Simulation summary

Q: What does r2SCAN ΔSCF on HSE06 geometries give for an In atom (bonded to 6 O at 2.06 to 2.42 Å; 0.1 Å into the amorphous InGaZnO4 from the interface) in a stack of amorphous InGaZnO4 with an amorphous SiO2 overlayer (model #2) (remark: atoms' shifts narrowly missed their lab check; one small model of the interface)?
A: The In 3d core-electron binding energy shift (ΔCEBE), with the a-InGaZnO4 interior average set to zero is -0.15 eV.

Q: What does HSE give for a N-site vacancy in h-BN (space group P63/mmc) (at the measured lattice, charge 0, spin 1/2, about Cs symmetry, nucleus: N with 3 B at 1.44 to 1.46 Å, 1.44 Å from the atom with the most spin, mean of 2 alike)?
A: The net p-electron spin within the atom's projector augmented-wave sphere is 0.001 electrons.

Q: What does HSE give for Ni on W's site in 2H-WSe2 (space group P63/mmc) (remark: a charge may not be stable; this method missed its lab check)?
A: The most positive stable charge is 1 e and the minimum stable charge q_min is -2 e.

Q: What does r2SCAN+rVV10 give for the reaction SiHCl3(g) → SiHCl2* + Cl* (dissociative adsorption) at the two atoms of one dimer (bare Si and bare Si) on Si(001)-(2×1) with H on the surrounding sites and one As atom in the nearest non-bonded equivalent top-layer site (no H on As, 2.36 nm² surface cell)?
A: The zero-point energy correction to the activation energy from the adsorbed state is -0.01 eV, the ZPE correction to the transition state energy, referenced to the separated reactants is 0.00 eV, the zero-point vibrational energy (ZPVE) correction to the adsorption energy of the reactant before it reacts is 0.01 eV and the zero-point vibrational contribution to the energy of reaction, with the separated reactants as the zero of energy and the product as the final state is 0.02 eV.

Q: What does detailed balance with unit sticking on RPBE//rev-vdW-DF2 give for atomic I adsorbed on N-terminated ε-TaN(10-11) (remark: the same calculation in rev-vdW-DF2 missed its lab check on binding energies)?
A: The lg(k_des/s⁻¹) at T = 200 °C is -19.7, the lg(k_des/s⁻¹) at T = 300 °C is -13.8 and the lg(k_des/s⁻¹) at T = 400 °C is -9.7.

Task: estimate the r2SCAN+rVV10 result for antipolar orthorhombic (Pbca) HfO2 doped with 12.5 cat.% Bi, charge-compensated by oxygen vacancies on 3.12% of the O sites (fully relaxed, single Hf28Bi4O62 SQS).
Answer: cell volume per cation 34.07 Å^3

Q: What does r²SCAN give for an O atom (bonded to 1 Ga and 2 Zn at 1.83 to 1.99 Å) in a-In–Ga–Zn–O with cation ratio In:Ga:Zn = 1:1:4 (no defects, quench #4) (remark: such values missed their lab check; a learned potential made the glass)?
A: The ¹⁷O quadrupole coupling constant (C_Q) is 5.53 MHz and the η (EFG) is 0.58.

Task: estimate the RPBE result for an isolated Cu adatom on Co(0001) whose top layer contains Ag at a fraction of 1/4 (remark: the same calculation in r2SCAN+rVV10 missed its lab check on metal adatoms; the added element's arrangement is assumed).
Answer: adsorption energy relative to the free atom (negative = bound) -2.795 eV

Q: What does PBE0-D3(BJ)//ωB97X-D3(BJ) give for gaseous TaF2 (name: tantalum difluoride) (remark: not checked against measurements; a ground state's spin is unsure)?
A: The vertical ionization energy is 8.60 eV, the first adiabatic ionization energy is 8.10 eV, the vertical electron affinity EA_v is 1.22 eV, the adiabatic electron affinity E_ea is 1.21 eV and the anion vertical electron detachment energy (VEDE) is 1.28 eV.

Task: estimate the HSE06 on r2SCAN geometries result for GaN in the P63mc structure containing 9.2×10²⁰ zinc impurities per cubic centimeter on 2.08% of the gallium lattice positions (periodic charge-neutral doping, pristine r2SCAN lattice constants, SOC not included) (remark: not checked against measurements).
Answer: relative band velocity at E_F (doped/undoped, with the dopant-array band-folding correction) 0.97, Bloch spectral weight of the unfolded band at the Fermi level E_F 78 %, Zn character of the band at the Fermi surface 4.4 % and site-projected band weight at the Fermi surface (replaced atom, before doping) 0.5 %

Task: estimate the CCSD(T) with measured sublimation enthalpies result for the reaction Rh(Me-amd)(CO)2(g) → Rh(s) + 1/2 CH3NC(CH3)NCH2(g) + HCN(g) + 2 CO(g) + CH4(g) (Me-amd: N,N'-dimethylacetamidinate).
Answer: reaction enthalpy at 298 K 1.36 eV

Q: What does PBEsol ΔSCF on r2SCAN+rVV10 geometries give for a C atom (in C6H18N3Ti; bonded to 3 H and N; one of 6 alike) of the adsorbed product of the step Ti(NMe2)4 → Ti(NMe2)3* + NMe2* on Cu(111) (clean surface) (surface coverage 1.14 nm⁻²) (remark: not checked against measurements; the product may have lower forms)?
A: The C 1s BE shift vs. C bonded to 3 H and N in Ti(NMe2)4(g) (adsorbate-free surface WF added) is -0.48 eV.

Task: estimate the HSE06 ΔSCF result for an Al atom (bonded to 3 O at 1.78 to 1.82 Å and 1 Al at 2.58 Å; 1.8 Å from the defect's centre; 1.9 Å into the amorphous Al2O3 from the interface at the Ga face (0001) of GaN) at an O vacancy (charge 0; 2.7 Å into the amorphous Al2O3 from the interface at the Ga face (0001) of GaN) in a stack of Al2O3 on GaN(0001) (remark: atoms' shifts narrowly missed their lab check; one small model of the interface; the glass has partly ordered; the frozen core made Al's shifts 12% off in test molecules).
Answer: core-level shift (CLS) of Al 2p from its mean binding energy inside the pristine (defect-free) amorphous Al2O3 -1.49 eV

Task: estimate the transition-state theory with Eckart tunneling on PBE0-D3(BJ)//ωB97X-D3(BJ) result for the gas-phase addition WO2Cl2 + SiH4 → W(SiH3O)(OH)Cl2 (remark: not checked against measurements; needs a change of spin, so may be far slower; may be far slower at low pressure; a path in another spin may be far faster; strong spin-orbit coupling is left out).
Answer: singlet-channel log₁₀[k_∞(100 °C)/(cm³ molecule⁻¹ s⁻¹)] -39.9, singlet-channel log₁₀[k_∞(200 °C)/(cm³ molecule⁻¹ s⁻¹)] -34.4, singlet-channel log₁₀[k_∞(300 °C)/(cm³ molecule⁻¹ s⁻¹)] -30.8 and singlet-channel log₁₀[k_∞(400 °C)/(cm³ molecule⁻¹ s⁻¹)] -28.2

Q: What does r2SCAN+rVV10 give for rs-Ga0.75Sc0.25N with 16.7 cation% Y (fully relaxed, single Ga28Sc12Y8N48 SQS)?
A: The Ga effective coordination number is 5.1, the average bond length of Ga is 2.111 Å, the Sc effective coordination number is 5.8, the average bond length of Sc is 2.224 Å, the Y effective coordination number is 5.8 and the average bond length of Y is 2.323 Å.

Q: What does optB88-vdW//r2SCAN+rVV10 give for (tert-butylimido)tris(dimethylamido)tantalum adsorbed on bare Ru(0001) (1.01 nm² cell) (remark: not checked against measurements; crowded by its periodic images)?
A: The non-dissociative adsorption energy (negative if bound) is -3.32 eV.

Task: estimate the ωB97M-V//r2SCAN+rVV10 result for the reaction Al* + 3 F* + CO(g) → Al vacancy + AlF3(CO)(g) at a top Al atom (originally bonded to 2 O and 2 F) on amorphous Al2O3 with 7.2 F/nm² (1.11 nm² slab cell) (remark: not checked against measurements; one patch of a glass that a learned potential made; the surface is metastable, as it has a lower form).
Answer: ΔE_rxn per atom removed (overall reaction) 2.54 eV

Q: What does scalar-relativistic r2SCAN give for an isolated pair of neutral B and I atoms (lowest electronic state found, the interaction energy over the bare nuclei's repulsion) (remark: not checked against measurements)?
A: The φ(r = 0.5 Å) is 0.0787, the φ(r = 0.6 Å) is 0.0551, the φ(r = 0.7 Å) is 0.0390, the φ(r = 0.8 Å) is 0.0283, the φ(r = 0.9 Å) is 0.0210 and the φ(r = 1 Å) is 0.0156.

Task: estimate the ωB97X-D3(BJ) result for the post-reaction complex for the gas-phase ligand metathesis Ni(CH2CHCH2)2 + SiH2Cl2 → Ni(CH2CHCH2)Cl + SiH2ClCH2CHCH2 (singlet state).
Answer: silicon–carbon distance for the bond that the reaction forms 1.89 Å and bond order (Mayer) of the Si–C bond formed on going from reactants to products 1.01

Task: estimate the r2SCAN+rVV10//rev-vdW-DF2 result for B–H bond scission in adsorbed BH to give adatoms on fluorine-precovered Mo(110) (10.7 F atoms/nm²) (slab cell with a surface area of 1.12 nm²) (remark: not checked against measurements; the layer rearranges into a higher form than its reference, and a lower one may exist; the layer has a lower arrangement that the search missed).
Answer: reaction energy with each species adsorbed separately 0.19 eV

Q: What does r2SCAN+rVV10 give for rutile TiO2 ((100) film strained 25% of the way to the lattice of RuO2, space group Pnnm) (remark: not checked against measurements; its symmetry isn't settled)?
A: The E(strained) − E(stress-free) is 6.9 meV per formula unit, the ½(σ_11 + σ_22) in the film plane (positive when tensile) is 2.4 GPa, the imposed in-plane lattice strain via the basal cell edge (+ = tensile) is -0.64 % and the in-plane film strain due to the mismatch in c (positive if tensile) is 1.32 %.

Q: What does binary-encounter-Bethe (BEB) theory on Hartree-Fock orbitals with an ωB97M-V threshold give for gaseous GeCl2(NMe2) (name: dichloro(dimethylamido)germanium) (remark: not checked against measurements; its ionization threshold is unsure)?
A: The Maxwellian electron-impact ionization rate coefficient at T_e = 2 eV is 4.1e-16 m³/s, the Maxwellian electron-impact ionization rate coefficient at T_e = 3 eV is 3.2e-15 m³/s, the Maxwellian electron-impact ionization rate coefficient at T_e = 5 eV is 2.1e-14 m³/s and the Maxwellian electron-impact ionization rate coefficient at T_e = 10 eV is 1.1e-13 m³/s.

Q: What does PBEsol + a wind-force scattering model give for the exchange of a solute Co atom with a neighboring Ag vacancy in Ag (space group Fm-3m) (hop length 2.9 Å, hop vector (0, 0.5, 0.5) in units of the lattice vectors a, b, c) (remark: the same calculation in r2SCAN missed its lab check; rough, as its electronic state may switch along the path; the functionals differ widely)?
A: The K (= Z*_w·ρ, j ∥ jump direction, negative along the electron flow) is -361 μΩ·cm.

Task: estimate the r2SCAN+rVV10 result for Co2/H-Si(111), with one H on every top Si atom (putative ground state, reactive adsorption included) (remark: this method missed its lab check; it reacts with the surface, and a lower structure may well be missing).
Answer: cluster binding energy per atom with respect to atoms in vacuum (> 0 if bound) 3.14 eV

Q: What does r2SCAN+rVV10 give for a shorted capacitor of wurtzite Al0.67Sc0.33N (0001) between Ti-ended TiN(111) electrodes (8 cation planes thick, ordered alloy with zigzag chains of the rarer cation, rock-salt TiN strained to fit the film, abrupt single-domain model, with 1 N added for each outermost cation at its top interface, polarized away from the top interface) (remark: not checked against measurements; the electrode is strained by up to 5.6%; an electrode reconstructed)?
A: The bulk-normalized out-of-plane polarization at the film's midplane is 98 %.

Q: What does rev-vdW-DF2 give for subsurface N interstitial at the Al-terminated θ-CuAl2(001) surface (most favorable subsurface site in the top 2.15 Å for the most weakly adsorbed atom at a coverage of 9.6 N atoms per nm² (7 per supercell), the rest left on the surface) (remark: the layer reconstructs the surface, and other reconstructions may be lower; a whole plane shifted sideways, so it may depend on the slab's size; metastable, as a structure with another adatom moved lies lower)?
A: The lowest of the three N normal-mode frequencies in a rigid host is 444 cm-1, the frequency ν of the second stiffest of the three localized N modes with the host held fixed is 522 cm-1 and the highest of the three vibrational frequencies of N (host atoms fixed) is 596 cm-1.

Q: What does r2SCAN with semicore states give for an O atom (bonded to 2 Ga and 2 Zn at 1.93 to 2.13 Å) in amorphous InGaZnO4 (defect-free, quenched sample 4) (remark: such values missed their lab check; a learned potential made the glass)?
A: The ¹⁷O quadrupole coupling constant (C_Q) is 2.81 MHz.

Q: What does HSE06 ΔSCF on r2SCAN+rVV10 geometries give for a Si atom (bonded to 2 Cl, and to O of the surface) of intact adsorbed SiCl2 on amorphous SiO2 with 4.1 OH groups/nm² (surface coverage 0.69 nm⁻²) (remark: not checked against measurements; one small patch, and a learned potential made the glass; the surface is metastable, as it has a lower form; at best metastable, as a reacted form is lower)?
A: The Si 2p3/2 core-level shift with respect to Si bound to 2 Cl atoms in gaseous SiCl2 is -1.42 eV.

Task: estimate the r2SCAN on HSE06 geometries result for a Ga-site vacancy in ZB GaAs (charge -1, spin 1, about C3v symmetry, nucleus: As with 3 Ga at 2.44 to 2.46 Å, with the most spin, mean of 3 alike) (remark: probably depends on the cell's size).
Answer: atomic spin population (Voronoi partitioning) 0.325 electrons

Task: estimate the RPBE + Boltzmann transport result for Mg1 Ni2 Sn1 (space group Fm-3m) (remark: the same calculation in r2SCAN missed its lab check).
Answer: electron mean free path λ at 295 K, from the ρλ product and the phonon-limited resistivity 8.74 nm and current-weighted electron mean free path at 295 K 12.0 nm

Task: estimate the r2SCAN+rVV10 result for the reaction Sn (adatom) + Si (top layer) → Sn (top layer) + Si (adatom) (incorporation of an adatom) on biaxially strained (+1.5%) clean Si(001)-(2×1) (in-plane supercell area 2.44 nm²).
Answer: bond length averaged over the Sn adatom's bonds to the host lattice 2.72 Å and average Sn–substrate bond length for Sn incorporated in the top layer 2.70 Å

Q: What does B2GP-PLYP-D3(BJ)//ωB97X-D3(BJ) give for gaseous MgCpH (name: (cyclopentadienyl)hydridomagnesium) (remark: not checked against measurements; more diffuse functions might bind the anion more; the ion is at best metastable)?
A: The adiabatic electron affinity E_ea is -0.23 eV and the anion vertical electron detachment energy (VEDE) is 0.19 eV.